Task: estimate the DFT-r2SCAN result for Sc2GeTe [P63/mmc].
Answer: n(Sc 3d) per atom summed over filled states 1.8, occupied Sc 3d band center relative to the Fermi level -2.07 eV, n(Ge 4s) per atom summed over filled states 1.5, occupied Ge 4s band center relative to the Fermi level -8.14 eV, n(Ge 4p) per atom summed over filled states 3.5 and occupied Ge 4p band center relative to the Fermi level -1.69 eV